DFT results

formula; symmetry; theory; net spin moment [μ_B/atom]
Hf4Os3Zn; Im-3m; r2SCAN; 0.00
PaNi2OsBe2; Cmmm; r2SCAN; 0.00